a collision-limit estimate on PBE0-D3(BJ) predicts that the gas-phase reaction TiCl3(SMe) → TiCl3 + SMe (remark: not checked against measurements) has a log10 of an upper bound on the high-pressure rate constant in s⁻¹ at 400 °C of -1.8.